Crystal, Space group, Case, Functional, Remark, Result
MgO, Fm-3m, "O primary knock-on atom (PKA), PKA bonded to 6 Mg, 184-atom supercell, T = 0 K, recoil about 3° off [211] and 33° from the direction to a bonded neighbor, impact parameter 1.1 Å with the Mg atom 1.8 Å ahead, single trajectory at a PKA energy of 42.8 eV", r2SCAN molecular dynamics, -, time of maximum potential energy 62.4 fs; PKA displacement at the potential energy maximum 2.95 Å; minimum Mg–Mg distance reached in the cell 1.74 Å; minimum Mg–O distance reached in the cell 1.20 Å; minimum O–O distance reached in the cell 1.20 Å
amorphous In-Ga-O with In:Ga = 1:1, -, "O atom (bonded to 2 In and 1 Ga at 1.79 to 2.17 Å), quenched structure 6, no defects", LAK on r2SCAN geometries, such values missed their lab check; a learned potential made the glass, ¹⁷O quadrupole coupling C_Q (eQV_zz/h) 4.97 MHz
a-Ga2O3, -, "Ga atom (bonded to 5 O at 1.85 to 2.01 Å), quenched structure 6, no defects", r2SCAN with semicore states, such values missed their lab check; a learned potential made the glass, C_Q (e²qQ/h) of ⁷¹Ga -19.3 MHz
NiSi2, Fm-3m, vanadium interstitial, RPBE on r2SCAN geometries, not checked against measurements, V defect formation energy (reference: elemental bulk V) -0.50 eV
underdense amorphous InGaZnO4 of density 5.24 g/cm³, -, "In atom (bonded to 6 O; 3.35 Å from the defect) at an O vacancy holding one H (charge -1; as H on metal; the missing O was bonded to 2 In and 1 Zn; nearest metals In at 1.5 Å, In at 1.8 Å, Zn at 2.1 Å, Ga at 3.3 Å and Zn at 3.5 Å)", LAK on r2SCAN geometries, "such values missed their lab check, which had only other elements; a learned potential made the glass; it may ionize in a larger cell; metals trap two of the electrons, and in HSE06 such forms are almost never as stable as charge +1", ¹¹⁵In quadrupole coupling C_Q (eQV_zz/h) -114 MHz
α-cristobalite SiO2(101) with a single-silanol density of 4.9 nm⁻², -, "band of the O-H stretch of OH bonded to Hf (the 2nd highest in wavenumber of 3 such; one mode per cell) at the reacting site before the step Hf-O-H* + Hf(NMe2)4 → Hf-O-Hf(NMe2)3* + HNMe2 (earlier: HfCl4 binds at O-H and loses Cl as HCl, then H2O replaces the grafted group's Cl with OH, releasing HCl (three times)), lateral cell size 1.6 nm²", DFT (PBEsol), "not checked against measurements; rough, from few k-points", "integrated IR absorption intensity per cell, summed over both in-plane polarisations 140 km/mol"
baddeleyite-type HfO2, -, "Ta at the Hf position paired with Ca at the Hf position, most stable geometry for each charge state", r2SCAN meta-GGA, the pair may not be bound; the supercell may bias an open shell's anisotropy; not checked against measurements, "minimum principal component of the elastic dipole tensor, charge state -3, Fermi level at the valence band maximum (positive for expansion) 8.3 eV; intermediate principal value of the force dipole tensor (elastic dipole, positive for dilation of the crystal) in the -3 charge state, EF at the valence band top 10.5 eV; largest elastic dipole eigenvalue at charge -3, Fermi energy at the valence-band maximum (positive if the lattice expands) 22.9 eV"
clean Ge(100)-p(2×2) surface with asymmetric dimers, -, "Al atom (bonded to 3 C, and to 2 Ge of the surface) of intact adsorbed AlMe3, adsorbate coverage of 0.78 per nm²", PBEsol ΔSCF on r2SCAN+rVV10 geometries, "its lab check passed, but had no case like this; its calibration, in a metal, may not carry over; at best metastable, as a reacted form is lower", "Al 2p3/2 core-level binding energy (CLBE, from the surface's pre-adsorption vacuum level, aligned to one measured peak) 78.23 eV"
CN on Ir(100), -, simulation cell of 1.19 nm² in the surface plane, optB88-vdW//rev-vdW-DF2, -, "adsorbate formation energy, averaged over all adsorbates at 0.8/nm², with respect to CH4(g), NH3(g) and H2(g) 1.59 eV; adsorbate formation energy, averaged over all adsorbates at 3.4/nm², with respect to CH4(g), NH3(g) and H2(g) 1.63 eV; adsorbate formation energy, averaged over all adsorbates at 5.0/nm², with respect to CH4(g), NH3(g) and H2(g) 1.78 eV; adsorbate formation energy, averaged over all adsorbates at 6.7/nm², with respect to CH4(g), NH3(g) and H2(g) 1.95 eV; adsorbate formation energy, averaged over all adsorbates at 7.6/nm², with respect to CH4(g), NH3(g) and H2(g) 2.09 eV; adsorbate formation energy, averaged over all adsorbates at 8.4/nm², with respect to CH4(g), NH3(g) and H2(g) 2.21 eV"
"Ru(0001) with 0.25 ML of O in hcp hollows, (2×2)", -, "band of the up-and-down vibration of H bonded to three Ru (one mode per cell) at the reacting site after the step MeOH → OMe* + H* (MeOH dissociates at a bond to H), lateral cell size 1.0 nm²", rev-vdW-DF2, not checked against measurements; the product may have lower forms, out-of-plane IR intensity per cell 0.8 km/mol
TS1 for In–O cleavage by HF in the In2O3 cluster model In(OH)2(H2O)-OIn(OH)2(H2O) in aqueous solution, -, "3 further explicit waters, etchant at 1 mol/L, a path on which the metal first binds the new group; at this point: In-F forms", ωB97M-V/SMD//B3LYP-D4, -, bond order (Wiberg) of the nascent In–F bond 0.16
amorphous In-Ga oxide (In:Ga = 1:2), -, "Ga atom (neighbours O at 1.81, 1.84, 1.86 and 1.87 Å; nearest metal Ga at 2.93 Å; 7.22 Å from the defect) at an O vacancy holding one H (charge 0; as H on metal; the missing O was bonded to 4 Ga; nearest metals Ga at 1.7 Å, Ga at 2.0 Å, Ga at 2.1 Å, Ga at 2.1 Å and Ga at 3.3 Å)", LAK on r2SCAN geometries, a learned potential made the glass; this form is never the stable one in HSE06, spin-up minus spin-down s-electron count in the atomic PAW sphere 0.003 electrons; p component of the local spin magnetization in the PAW sphere 0.003 electrons; d contribution to the atomic spin moment inside the PAW sphere 0.001 electrons
"near-interface Ge vacancy, HfO2/SiO2 on (001) Si0.75Ge0.25 strained to the Si lattice", -, "Si0.75Ge0.25 side of interface 4 (lower (001) face, against SiO2), 3.1 Å deep, coordinated by 2 Ge + 2 Si", r2SCAN meta-GGA, one site in one model; not converged with the cell's size; the same calculation in HSE06 missed its lab check, "Et − Ev (0/-1), Si0.75Ge0.25 0.18 eV; Et − Ev (-1/-2), Si0.75Ge0.25 0.43 eV"
"hydroxylated α-Al2O3(1-102), with 4.1 terminal OH and 4.1 bridging OH per nm²", -, "band of the Si-O stretch of O bonded to Al and Si (mixed with the Al-O stretch of O bonded to Al and Si; one mode per cell) at the reacting site after the step O-H* + SiMe3(NMe2) → O-SiMe3* + HNMe2, 1.2 nm² cell", rev-vdW-DF2, the product may have lower forms, average length of the bonds undergoing the stretching vibration 1.655 Å
beta-SiC, -, "Mn at the Si position, 3C, charge +1, S = 1, approximate Td symmetry", HSE06 hybrid DFT, may be spin-contaminated, N↑ − N↓ summed over all C atoms -0.87 electrons; N↑ − N↓ summed over all Mn atoms 2.76 electrons; N↑ − N↓ summed over all Si atoms 0.11 electrons
"step CHOH* → CH* + OH* on the tetragonal polymorph of MoSi2, (110) facet, Mo/Si-terminated", -, -, harmonic transition-state theory on RPBE//rev-vdW-DF2, -, "log10(kf/s⁻¹) at 200 °C 12.4; log10(kf/s⁻¹) at 300 °C 12.5; log10(kf/s⁻¹) at 400 °C 12.7; log10 of the reverse rate constant in s⁻¹ at 300 °C, per site at unit coverages -4.1"